DFT results

H3PO4-aided reaction of Si(NH2)3-NHSiF3 (SiN cluster model) with liquid water to break the Si-N bond, extra explicit waters: 3, etchant: 1 M, mechanism: associative / ωB97M-V/SMD//B3LYP-D4 (remark: this method missed its lab check; probably overstates the barrier, as another protonated group would leave first; ωB97M-V's Si-N barriers are far below those from measured etch rates) / overall free-energy barrier ΔG‡ (25 °C, largest climb from the reactants or any earlier minimum, even an off-pathway one): 117.9 kJ mol⁻¹ / log10 of the Eyring rate constant per bond (s⁻¹) at 25 °C and 1 M etchant: -7.9
Al on the W site at the (114)[1-10] symmetric tilt grain boundary in C11b WSi2, one W atom replaced by solute per 0.82 nm² of GB, 0.6 Å from the boundary plane / r2SCAN meta-GGA (remark: not checked against measurements) / impurity segregation energy with respect to a substitutional lattice site in bulk WSi2 (negative if bound): -2.02 eV
cristobalite-like GeSe2 (I-42d), substitutional Sn impurity at the Se site / HSE06 hybrid DFT (remark: the host's gap may be too narrow) / ε(+2/0) − Ev: 0.67 eV / Ec − ε(+2/0): 1.80 eV / ε(0/-2) − Ev: 1.85 eV / Ec − ε(0/-2): 0.62 eV
gaseous [CaBr2]2 / PBE0-D3(BJ) / shortest Ca–Br bond distance between the central atom and a ligand: 2.600 Å / longest Ca–Br coordination distance at the Ca center: 2.923 Å / IAO atomic charge at the Ca centre: 1.69 e / atoms-in-molecules (AIM) charge of the central Ca atom: 1.57 e / M···M distance (M = central atom): 3.373 Å
the transition state of the gas-phase oxidative addition Mo(CO)5 + SiH2Cl2 → Mo(SiH2Cl)Cl(CO)5, singlet path / ωB97X-D3(BJ) / magnitude of ν_imag: 168 cm^-1 / q_Hirshfeld (first reactant fragment): 0.05 e
aqueous oxidation of the Si-Si bond of SiHF-Si on an edge of a ten-atom cage cut from silicon and capped with H, as on a (100) face (a cluster model of silicon) by peracetic acid, 3 additional explicit water molecules, 1 M etchant, stepwise oxidation / ωB97M-V/C-PCM//B3LYP-D4 (remark: this method missed its lab check; the change with temperature is unreliable; a structure keeps a stray imaginary mode) / log10 of the Eyring rate constant per bond (s⁻¹) at 80 °C and 1 M etchant: -1.6
Li_i in a-SiOCN:H (11% H), charge +1, Fermi level at the gap centre, ⟨lowest-energy site⟩ averaged over the simulation cells / HSE06 on r2SCAN geometries (remark: not checked against measurements; the glass is a bond-switching model) / incorporation energy relative to an isolated Li atom: -2.99 eV
rutile SnO2, interstitial Mg / r2SCAN with HSE06 band edges + a hydrogenic model with r2SCAN's band mass (remark: a lower state may be missing; the host's gap may be too narrow) / ε(+2/+1) − Ev: 2.75 eV / Ec − ε(+2/+1): 0.10 eV / ε(+1/0) − Ev: 2.83 eV / Ec − ε(+1/0): 0.02 eV
InGaZnO4 (P2/m), N–N defect pair (N_O–N_O), Ga and Zn ordered in rows, charge -1, C1 symmetry, local vibrational mode: the highest of 2 / r2SCAN meta-GGA / E_kin(atom)/E_kin(mode) for the defect N closer to its nearest Ga: 0.82 / higher of the kinetic energy distribution (KED) fractions for the 2 gallium atoms 1.87 Å from the defect's nitrogen: 0.04 / kinetic energy fraction of the mode localized on the smaller contributor of the 2 Ga neighbors at 1.87 Å from the defect N: 0.03
elementary step MoHO2F* + * → MoO2F* + H* on Mo(110) / harmonic transition-state theory on rev-vdW-DF2 (remark: this method missed its lab check on barriers) / log10 of the rate constant of the forward reaction in s⁻¹ at 200 °C: 11.7 / log10 of the rate constant of the forward reaction in s⁻¹ at 300 °C: 12.0 / log10 of the rate constant of the forward reaction in s⁻¹ at 400 °C: 12.2 / log₁₀(k_−1/s⁻¹), reverse step, per site with θ = 1 for each reacting adsorbate, T = 300 °C: 9.9
Ni3Si (Pm-3m), one F atom captured by the Si monovacancy / PBEsol on rescaled r2SCAN geometries (remark: not checked against measurements; it has a very soft mode at the vacancy, so its vibrations are rough) / log10 of the vacancy concentration per host atom required to trap 50% of the F at 100 °C: -42.1 / log10 of the vacancy concentration per host atom required to trap 50% of the F at 400 °C: -24.2 / log10 of the vacancy concentration per host atom required to trap 50% of the F at 800 °C: -16.0
RuAl (Pm-3m), freestanding (110) thin film (t = 1.48 nm), thickness of 7 atomic planes / r2SCAN meta-GGA (remark: magnetic here, unlike the bulk, perhaps spuriously) / relaxed interlayer spacing d_1,2 (layers numbered from the top): 2.092 Å / relaxed interlayer spacing d_2,3 (layers numbered from the top): 2.101 Å / relaxed interlayer spacing d_3,4 (layers numbered from the top): 2.112 Å
β-Si3N4(0001) surface with OH and NH densities of 6.0 and 6.0 nm⁻², respectively, reaction Mo(cht)(CO)3 → Mo(cht)(CO)2* + CO (Mo(cht)(CO)3 = tricarbonyl(cycloheptatriene)molybdenum), slab cell with a surface area of 1.50 nm² / ωB97M-V//r2SCAN+rVV10 (remark: r2SCAN+rVV10 missed its lab check on barriers; a higher saddle may lie on the way; the slab has a lower form) / activation barrier from the adsorbed state: 1.50 eV / transition-state energy relative to the separated reactants: 0.63 eV
(101)-oriented α-cristobalite SiO2 with a single-silanol surface concentration of 4.9 × 10¹⁴ cm⁻², surface O atom (bonded to Si, and to V of the adsorbate; 0.4 Å below the adsorbate-free surface's top heavy atom) beside the adsorbed product of the step O-H* + VO(OiPr)3 → O-VO(OiPr)2* + iPrOH, at a coverage of 0.61/nm² / r2SCAN ΔSCF on r2SCAN+rVV10 geometries (remark: its lab check passed, but had no case like this; the product may have lower forms) / O 1s BE (vs. E_vac of the adsorbate-free surface, one-point calibration to experiment): 537.17 eV / O 1s binding energy shift relative to the substrate peak: -0.80 eV / O 1s initial-state shift vs. the substrate line: 0.11 eV / O 1s XPS shift due to final-state effects, measured from the substrate's own peak: -0.91 eV
R-type 2L-WS2 in a sliding-induced stacking transition from AbA BcB to AbA CaC, ε_biaxial = -2%, registry given bottom first, anions in caps / optB86b-vdW (remark: not checked against measurements; sensitive to the choice of valence shells) / energy per unit area required to separate the layers: 25.15 meV Å⁻² / barrier height along the sliding path: 13.36 meV per unit cell / barrier height per unit area along the sliding path: 1.600 meV Å⁻² / maximum interlayer shear stress: 451 MPa
a-Al2O3 (7.2 F/nm²), C atom (bonded to O and Co; C-O 1.15 Å, C-Co 1.73 Å) of intact adsorbed CoCp(CO)2, at a coverage of 0.90/nm² / r2SCAN ΔSCF on r2SCAN+rVV10 geometries (remark: not checked against measurements; one small patch, and a learned potential made the glass; the surface is metastable, as it has a lower form; a bond of the surface opens) / core-level C 1s binding-energy shift (relative to C bonded to O and Co in gaseous CoCp(CO)2): 0.67 eV / initial-state part of the C 1s shift (relative to C bonded to O and Co in gaseous CoCp(CO)2): 1.39 eV / final-state (screening) part of the C 1s shift (relative to C bonded to O and Co in gaseous CoCp(CO)2): -0.72 eV
bare Ru(0001) versus methylated amorphous SiO2 (a model of SiOCH), with 2.8 Si-CH3 and 1.4 OH per nm², initial uptake of (benzene)(1,3-cyclohexadiene)ruthenium after the inhibitor acetic acid (100 Pa; a full layer wherever it stays), precursor at 10 Pa / transition-state theory on rev-vdW-DF2//r2SCAN+rVV10 (no better than guessing on published processes) (remark: this method missed its lab check on sticking probabilities; first steps on ideal surfaces, not a film's selectivity; one patch of a glass that a learned potential made; the limits are for a further step that takes 1 s or no time; the slab may have a lower form; this approach missed its lab check on selectivity; uptake on Ru(0001) is rough; uptake on SiOCH is rough) / lower estimate of log10 of the relative uptake rate, Ru(0001) vs. SiOCH, at T = 150 °C: -11.6 / lower estimate of log10 of the relative uptake rate, Ru(0001) vs. SiOCH, at T = 250 °C: -9.0 / lower estimate of log10 of the relative uptake rate, Ru(0001) vs. SiOCH, at T = 350 °C: -7.3 / upper limit of the common logarithm of the uptake rate on Ru(0001) divided by that on SiOCH, 150 °C: -8.0 / upper limit of the common logarithm of the uptake rate on Ru(0001) divided by that on SiOCH, 250 °C: -3.5 / upper limit of the common logarithm of the uptake rate on Ru(0001) divided by that on SiOCH, 350 °C: -0.6
O vacancy in the vicinity of the a-InGaZnO4/a-SiO2 interface (model no. 2), distance from interface 1 into the amorphous SiO2: 1.7 Å / r2SCAN meta-GGA (remark: one site in one model; a metastable level in HSE06; a nearby site is lower; a lower state of another sort isn't counted; includes a wider rearrangement of the stack; the same calculation in HSE06 missed its lab check) / +1/0 trap level above the valence band edge of amorphous InGaZnO4: 1.09 eV
the gas-phase dissociation CoCl2(PH3) → CoCl2 + PH3 / ωB97M-V//ωB97X-D3(BJ) (remark: not checked against measurements) / bond dissociation energy (BDE) at 0 K: 0.63 eV
TiN(100) (clean surface), reaction Mo(cht)(CO)3 → Mo(cht)(CO)2* + CO* (Mo(cht)(CO)3 = tricarbonyl(cycloheptatriene)molybdenum), slab cell with a surface area of 1.16 nm² / r2SCAN+rVV10 (remark: this method missed its lab check on barriers; the adsorbed molecule has a nearly broken bond) / activation barrier from the adsorbed state: 1.26 eV
isolated neutral Sc–Pb atom pair, spin-polarized (unrestricted), lowest state found / scalar-relativistic PBE0 (remark: unlike r2SCAN's) / difference between the numbers of majority- and minority-spin electrons at 0.45 Å: 1 / difference between the numbers of majority- and minority-spin electrons at 2.4 Å: 3 / difference between the numbers of majority- and minority-spin electrons at 2.6 Å: 3
Si2N2O, recoil event initiated on the oxygen sublattice, sinoite structure, c < b < a, PKA bonded to 2 Si, 200-atom supercell, 0 K, recoil along [-0.25 0.08 -1], 75° from the direction to a bonded neighbor, impact parameter 0.5 Å with the Si atom 4.8 Å ahead, single trajectory, PKA energy 10.9 eV / r2SCAN molecular dynamics / distance between the recoiling atom and its original site 2.94 fs into the recoil: 0.33 Å / distance between the recoiling atom and its original site 3.92 fs into the recoil: 0.44 Å / distance between the recoiling atom and its original site 5.91 fs into the recoil: 0.65 Å / distance between the recoiling atom and its original site 9.01 fs into the recoil: 0.96 Å / distance between the recoiling atom and its original site 12.38 fs into the recoil: 1.25 Å / distance between the recoiling atom and its original site 19.06 fs into the recoil: 1.70 Å
amorphous In-Ga-Zn oxide (In:Ga:Zn = 4:1:1), O atom (bonded to 2 In and 1 Ga; 2.84 Å from the defect) at interstitial H (charge -1; as a hydroxyl; nearest metals In at 2.4 Å, Zn at 2.6 Å, In at 2.8 Å, In at 2.8 Å and In at 3.1 Å) / r2SCAN meta-GGA (remark: not checked against measurements; a learned potential made the glass; metals trap two of the electrons, and in HSE06 such forms are almost never as stable as charge +1; includes a lasting rearrangement of the glass; without the cell's charged background, about 0.2 eV higher per unit of positive charge; with the core hole its sign may differ) / initial-state O 1s core-level binding energy shift relative to the O average in the defect-free film: -0.23 eV / initial-state O 1s core-level binding energy shift relative to the same atom in the defect-free structure: 0.02 eV
Co (P63/mmc), O trapped at a vacancy, ferromagnetic, O next to 5 Co, including the vacancy's formation, O taken from H2O with release of H2 / RPBE (remark: not checked against measurements) / E_sol (no ZPE): 3.36 eV / ZPE-corrected solution energy: 3.14 eV